r²SCAN gives rubidium beryllium fluoroborate in R3̄c, #167 a magnitude of the Be quadrupole coupling constant of 0.210 MHz, a highest zero-field quadrupole resonance frequency of the Be nuclei of 0.105 MHz, a Vzz at the B nucleus of 2.62 ×10²¹ V/m², a ηQ(B) of 0.00, a magnitude of the B quadrupole coupling constant of 2.57 MHz and a highest zero-field quadrupole resonance frequency of the B nuclei of 1.29 MHz.
r2SCAN+rVV10 gives Mg1 P2 Rb2 Se6 in P2₁/c, #14 an energy above hull (E_hull) of 0.0 meV per atom, a cohesive energy per atom of 3.32 eV per atom and a density ρ of 3.86 g cm⁻³.
r²SCAN gives F7 Fr1 Tl2 in Cmmm, #65 an electron effective mass along [100] of 0.35 m0, an electron m* (∥ c) of 0.41 m0 and a b-axis electron effective mass of 0.47 m0.
r2SCAN+rVV10 shifted to the HSE06 gap gives Ac1 La2 Rb3 Te6 in C2/m, #12 a refractive index at 589 nm normal to the ab plane of 2.48, a nb(589 nm) of 2.70 and an a-axis refractive index at 589 nm of 2.70.